Simulation summary

crystal & symmetry & theory & result \\
\hline
FeRu2Ir9 & P4/mmm & r²SCAN with spin–orbit coupling & m$_{orb}$(Ru) for M ∥ c 0.007 Bohr magnetons \\
IrNi$_4$Pd & P4/mmm & r²SCAN with spin–orbit coupling & m$_{orb}$(Ir) for M ∥ c 0.066 Bohr magnetons; m$_{orb}$(Pd) for M ∥ c 0.028 Bohr magnetons; orbital moment μ$_L$ of Ir for spins parallel to the a axis 0.046 Bohr magnetons; orbital moment μ$_L$ of Pd for spins parallel to the a axis 0.025 Bohr magnetons \\
NiPt$_2$Rh & I4/mmm & r²SCAN with spin–orbit coupling & m$_{orb}$(Ni) for M ∥ c 0.045 Bohr magnetons; m$_{orb}$(Rh) for M ∥ c 0.045 Bohr magnetons; m$_{orb}$(Pt) for M ∥ c 0.072 Bohr magnetons; orbital moment μ$_L$ of Ni for spins parallel to the a axis 0.016 Bohr magnetons; orbital moment μ$_L$ of Rh for spins parallel to the a axis 0.044 Bohr magnetons; orbital moment μ$_L$ of Pt for spins parallel to the a axis 0.083 Bohr magnetons \\
FeRbSSe & C2/m & r²SCAN with spin–orbit coupling & orbital moment μ$_L$ of Fe for spins parallel to [1 0 0.73] 0.066 Bohr magnetons; m$_{orb}$(Fe) for M ∥ b 0.053 Bohr magnetons \\
CuHfMnS$_4$ & Imma & r²SCAN with spin–orbit coupling & m$_{orb}$(Mn) for M ∥ c -0.004 Bohr magnetons; m$_{orb}$(Mn) for M ∥ b 0.002 Bohr magnetons \\
Ni$_2$PdV & I4/mmm & r²SCAN with spin–orbit coupling & m$_{orb}$(V) for M ∥ c 0.004 Bohr magnetons \\
LaMnCoGe2 & I-4m2 & r²SCAN with spin–orbit coupling & m$_{orb}$(Mn) for M ∥ c 0.008 Bohr magnetons; orbital moment μ$_L$ of Mn for spins parallel to the a axis 0.014 Bohr magnetons \\
CrFe$_{14}$V & Cmmm & r²SCAN with spin–orbit coupling & m$_{orb}$(Cr) for M ∥ c -0.019 Bohr magnetons; orbital moment μ$_L$ of Cr for spins parallel to the a axis -0.018 Bohr magnetons \\
CaZrIrO6 & P-31c & r²SCAN with spin–orbit coupling & orbital moment μ$_L$ of Ir for spins parallel to [0.18 0 1] -0.030 Bohr magnetons; orbital moment μ$_L$ of O for spins parallel to [0.18 0 1] 0.011 Bohr magnetons; Ir orbital moment for magnetization along [120] -0.020 Bohr magnetons; O orbital moment for magnetization along [120] 0.012 Bohr magnetons \\
C$_3$Cr$_2$Sc$_2$ & C2/m & r²SCAN with spin–orbit coupling & orbital moment μ$_L$ of Cr for spins parallel to [−0.84 0 1] -0.006 Bohr magnetons \\
FeGa$_2$Y$_6$ & P$\bar{6}$2m & r²SCAN with spin–orbit coupling & Fe orbital moment for magnetization along [210] 0.054 Bohr magnetons; m$_{orb}$(Fe) for M ∥ c 0.046 Bohr magnetons \\
MnRh2Ir & P4/mmm & r²SCAN with spin–orbit coupling & orbital moment μ$_L$ of Mn for spins parallel to the a axis 0.035 Bohr magnetons \\
MnFeRhGa & P-4m2 & r²SCAN with spin–orbit coupling & m$_{orb}$(Fe) for M ∥ c 0.051 Bohr magnetons \\
CrIrP$_2$Sr & I$\bar{4}$m2 & r²SCAN with spin–orbit coupling & m$_{orb}$(Cr) for M ∥ c 0.046 Bohr magnetons; m$_{orb}$(Ir) for M ∥ c 0.042 Bohr magnetons; m$_{orb}$(P) for M ∥ c 0.003 Bohr magnetons; orbital moment μ$_L$ of Ir for spins parallel to the a axis 0.000 Bohr magnetons \\
MnSe$_5$Sn$_4$ & I4 & r²SCAN with spin–orbit coupling & orbital moment μ$_L$ of Mn for spins parallel to [1 −0.71 0.38] 0.013 Bohr magnetons; orbital moment μ$_L$ of Mn for spins parallel to [0.70 1 0.05] 0.013 Bohr magnetons \\
Fe$_2$MoV & P4/mmm & r²SCAN with spin–orbit coupling & m$_{orb}$(Mo) for M ∥ c 0.012 Bohr magnetons; orbital moment μ$_L$ of Mo for spins parallel to the a axis 0.010 Bohr magnetons \\